Calculated properties

When Al2Ag3NaB2S8 [C2, #5] is calculated with DSH, the strong optical absorption onset E_onset at 10 μm⁻¹ is 4.625 eV, the R at 589 nm is 17.33 %, the index of refraction at 589 nm is 2.426, the 589 nm extinction coefficient is 0.000, the index of refraction at 193 nm is 2.875 and the 193 nm extinction coefficient is 1.372.

When the neutral oxygen vacancy in CuFeO3 [R-3, #148] (40-atom cell, chemical potentials of the pure elements) is calculated with r2SCAN+rVV10 (remark: not the ground state), the energy of formation is 2.43 eV.

When a neutral V-on-Ag antisite in KAg2VO4 [I-42m] (32-atom cell) is calculated with HSE06, the computed energy gap between occupied and unoccupied states is 0.000 eV, the cell spin magnetic moment is 4 μ_B and the max. atomic spin moment m_s is 1.613 μ_B.

We ran r2SCAN+rVV10 on the neutral phosphorus self-interstitial in Ni2ScP2 [P-3m1, #164] (30-atom cell, chemical potentials of the pure elements) and found that its energy of formation is 1.59 eV.